With CCSD(T)//ωB97X-D3(BJ), we obtain for WOS → WO + S (gas phase) (remark: not checked against measurements; some of this molecule's thresholds have a large triples correction; a ground state's spin is unsure) a bond dissociation energy at 0 K of 4.69 eV.
Calculations on CF4 adsorbed on bare bixbyite In2O3(111) (coverage 0.56 per nm², intact) with RPBE-D3//r²SCAN+rVV10 (remark: not checked against measurements) yield an adsorption energy (negative if bound) of -0.12 eV.
With transition-state theory on ωB97M-V//r²SCAN+rVV10, we obtain for the reaction AsH3(g) + H* → AsH2* + H2(g) (exchange with a surface group; the molecule's H atom bonds to the surface group's H atom, and the rest of the molecule stays on the surface) at a surface P atom on H-covered InP(001)-2×2 (one H on each dimer, 1.39 nm² cell) (remark: not checked against measurements) a log10 of the rate of crossing the barrier in s⁻¹ (from the gas at 1 Torr, per free site, 400 °C) of -10.7, a log10 of the rate of crossing the barrier in s⁻¹ (from the gas at 1 Torr, per free site, 550 °C) of -8.3, a log10 of the rate of crossing the barrier in s⁻¹ (from the gas at 1 Torr, per free site, 700 °C) of -6.6, a log10 of the rate constant of crossing the barrier in s⁻¹ (from the adsorbed state, 400 °C) of -4.1, a log10 of the rate constant of crossing the barrier in s⁻¹ (from the adsorbed state, 550 °C) of -1.3 and a log10 of the rate constant of crossing the barrier in s⁻¹ (from the adsorbed state, 700 °C) of 0.7.
With ωB97M-V//ωB97X-D3(BJ), we obtain for gaseous BHMe⁻ (anion of: hydrido(methyl)boron) a ground-state spin multiplicity of 1.
Calculations on atomic C adlayer on Ir(111) (slab cell with a surface area of 1.03 nm²) with optB88-vdW//rev-vdW-DF2 (remark: a forced packing, past saturation) yield a mean formation energy per adsorbate (15.5 per nm², against CH4(g) and H2(g)) of 3.27 eV.
With r²SCAN, we obtain for an O atom (bonded to 1 In, 1 Ga and 1 Zn; to 2 In and 1 Zn without the defect; 2.48 Å from the defect) at an O vacancy holding one H (charge -1; as H on metal; the missing O was bonded to 1 In and 2 Ga; nearest metals Ga at 1.8 Å, In at 2.1 Å, Ga at 2.7 Å, In at 3.2 Å and Zn at 3.3 Å) in amorphous In-Ga-Zn oxide (In:Ga:Zn = 2:1:1) (remark: such values missed their lab check; a learned potential made the glass; it may ionize in a larger cell; metals trap two of the electrons, and in HSE06 such forms are almost never as stable as charge +1; includes a lasting rearrangement of the glass) a quadrupole coupling C_Q of ¹⁷O of -3.40 MHz and a field-gradient asymmetry η of 0.61.
With PBE0-D3(BJ)//ωB97X-D3(BJ), we obtain for the gas-phase dissociation BMeBr2 → BMeBr + Br (remark: not checked against measurements) a bond dissociation energy at 0 K of 4.35 eV.
With PBE0-D3(BJ), we obtain for gaseous ZnCl2(AsH3) a Zn-Cl distance (centre to ligand) of 2.112 Å, a Zn-As distance (centre to ligand) of 2.647 Å, an intrinsic atomic orbital charge on the central Zn of 1.34 e and a Bader charge on the central Zn of 1.06 e.
Calculations on the gas-phase reaction SiCl(CH3)3 + cyclo[OSiH2OSiH2OSiH2OSiH2] → Si(CH3)3(OSiH2OSiH2OSiH2OSiH2Cl) (second reactant: a molecular model of a siloxane ring of four Si; surface modeled: silica) with PW6B95-D3(BJ)//ωB97X-D3(BJ) (remark: not checked against measurements) yield a reaction enthalpy at 298 K of -11.9 kJ/mol.
With ωB97M-V//ωB97X-D3(BJ), we obtain for gaseous BCl2(OEt) (name: dichloro(ethoxy)borane) (remark: not checked against measurements; the ion is at best metastable) an anion vertical detachment energy of 1.43 eV.
With RPBE//r²SCAN+rVV10, we obtain for the reaction NH3(g) → NH2* + H* (dissociative adsorption; NH2 goes to the Ga adatom and H to the N rest atom) at an adatom and the nearest rest atom (bare Ga and bare N) on clean Ga-adatom GaN(000-1)-(2×2) surface (in-plane supercell area 1.05 nm²) (remark: not checked against measurements) an adsorption energy before reaction (negative if bound) of -0.89 eV and a reaction energy (from the separated reactants to the product) of -2.36 eV.
With HSE06 on r²SCAN geometries, we obtain for an O atom (neighbours Ga at 1.99 Å (which has 5 O), In at 2.08 Å (5 O), In at 2.13 Å (5 O), In at 2.63 Å (6 O); 2.96 Å from the defect) at an O vacancy (charge +1; the missing O was bonded to 1 In, 1 Ga and 1 Zn; nearest metals In at 2.2 Å, Ga at 2.5 Å, Zn at 2.6 Å, Zn at 2.7 Å and In at 3.4 Å) in amorphous mixed oxide of indium, gallium and zinc in the atomic proportions 3:2:1 (remark: a learned potential made the glass; it may ionize in a larger cell; this form is never the stable one in HSE06) a net s spin on the atom (in its PAW sphere) of 0.007 electrons and a net p spin on the atom (in its PAW sphere) of 0.025 electrons.
With r²SCAN+rVV10, we obtain for Pca21-phase Hf<sub>0.5</sub>Zr<sub>0.5</sub>O<sub>2</sub> doped with 3.12% Al and 3.12% Y (cation-site basis) and containing 1.56% compensating O vacancies (O-site basis) (fully relaxed at zero stress, one Hf<sub>15</sub>Zr<sub>15</sub>AlYO<sub>63</sub> special quasirandom structure, uniform switching path that exchanges the polar and spacer layers) a mean travel of the anions relative to the cations of 0.511 Å and an effective charge of an anion over its travel of -1.95 e.
With HSE06, we obtain for Ge on Al's site in zinc-blende AlP (F-43m) (with the pure elements as reservoirs) (remark: a lower state may be missing; not checked against measurements) a formation energy with Fermi level in mid gap of 1.33 eV, a most stable charge with Fermi level in mid gap of 1 e and a formation energy with Fermi level at valence band top (charge +1) of 0.19 eV.
Calculations on gaseous Htriaz (name: 1,3-diisopropyltriazene) with ωB97M-V//ωB97X-D3(BJ) yield a N 2p share of the orbital emptied by vertical ionization of 79 %, a C 2p share of the orbital emptied by vertical ionization of 11 %, a N 2s share of the orbital emptied by vertical ionization of 4 % and a root-mean-square radius of the orbital emptied by vertical ionization of 1.8 Å.
Calculations on S replacing O (S<sub>O</sub>) in zircon-type hafnium silicate with r²SCAN yield a Bader charge of the S atom (defect charge +4) of 1.13 e, a Bader charge of the S atom (defect charge +2) of -0.20 e, a Bader charge of the S atom (defect charge +1) of -0.79 e, a Bader charge of the S atom (defect charge 0) of -1.31 e and a Bader charge of the S atom (defect charge -2) of -1.17 e.
With HSE06 on r²SCAN geometries, we obtain for an O atom (bonded to 4 Ga; 3.75 Å from the defect) at interstitial H (charge -1; as a hydroxyl; nearest metals Ga at 2.4 Å, Ga at 2.4 Å, Ga at 2.5 Å, Ga at 2.8 Å and Ga at 3.2 Å) in amorphous Ga<sub>2</sub>O<sub>3</sub> (remark: such values missed their lab check; a learned potential made the glass; metals trap two of the electrons, and in HSE06 such forms are almost never as stable as charge +1; includes a lasting rearrangement of the glass; the sign means little, as η is near 1) a quadrupole coupling C_Q of ¹⁷O of 3.00 MHz.
With HISS, we obtain for a Ge vacancy (v<sub>Ge</sub>) in diamond-cubic germanium (Fd-3m) (μ<sub>tot</sub>(q = -3) = 1 μB, μ<sub>tot</sub>(q = -4) = 0 μB) (remark: such barriers missed their lab check, and real ones can be far lower) a classical capture barrier from the configuration-coordinate curves (electron capture at charge -3) of 0.00 eV, a Marcus capture barrier (electron capture at charge -3) of 0.00 eV and a Marcus capture barrier (hole capture at charge -4) of 1.68 eV.
With HSE06, we obtain for Ru replacing Al (Ru<sub>Al</sub>) in α-aluminum oxide (μ<sub>tot</sub>(q = +1) = 2 μB, μ<sub>tot</sub>(q = 0) = 1 μB) (remark: such values missed their lab check) a relaxation energy (charge +1, from the geometry of charge 0) of 1.00 eV, a Huang Rhys factor (charge +1, from the geometry of charge 0) of 11, an effective phonon energy (charge +1, along the +1/0 configuration coordinate) of 78 meV, a relaxation energy (charge 0, from the geometry of charge +1) of 1.04 eV, a Huang Rhys factor (charge 0, from the geometry of charge +1) of 12 and an effective phonon energy (charge 0, along the +1/0 configuration coordinate) of 79 meV.
With rev-vdW-DF2, we obtain for the elementary step C2* → 2C* on NiSi(111) terminated by both Ni and Si (remark: not checked against measurements; the surface itself rearranges) a reaction energy (each species adsorbed separately) of 0.35 eV.
Calculations on C54 TiSi<sub>2</sub> with Sb substituted on Si sites at the (011) twin boundary (A = 1.13 nm² per solute, unit cell set with c > b > a) with PBEsol (remark: not checked against measurements) yield a Rice-Wang change in the work of separation per solute atom (negative if embrittling) (solute at its most stable site on either fracture surface) of -1.89 eV.
Calculations on a loss peak (mostly the O-H stretch of hydrogen-bonded OH bonded to two Hf) in the infrared difference spectrum (after less before, reacting groups only, field normal to the surface, 20 cm-1 line width) of the step O-H* + HfBr4 → O-HfBr3* + HBr on OH-covered monoclinic HfO<sub>2</sub>(-111) (2.3 terminal OH nm⁻², 2.3 bridging OH nm⁻²) (1.3 nm² per periodic cell) with r²SCAN+rVV10 (remark: not checked against measurements; the product may have lower forms) yield an infrared intensity lost (per cell, as that of one line of the same height) of 75 km/mol.
Calculations on Yb-doped polar orthorhombic ZrO<sub>2</sub> (Pca2₁) with Yb on 18.8% of cation sites and charge-compensating vacancies on 4.69% of O sites (0 GPa, Zr<sub>26</sub>Yb<sub>6</sub>O<sub>61</sub> quasirandom supercell, single configuration, single domain, 1-axis on the long axis, 3-axis on the polarization vector as defined from cubic fluorite) with r²SCAN+rVV10 (remark: not checked against measurements; the polar phase is strongly distorted) yield a piezoelectric constant e31 of 0.45 C/m², a piezoelectric constant e32 of -0.70 C/m², a piezoelectric constant e15 of 0.21 C/m² and a piezoelectric constant e24 of 0.51 C/m².
With HSE06, we obtain for Cr replacing C (Cr<sub>C</sub>) in 3C-silicon carbide (remark: less sure for a partly filled d or f shell; a charge may not be stable; this method missed its lab check) a transition level above valence band (+3/+2) of 0.26 eV and a transition level below conduction band (+3/+2) of 1.96 eV.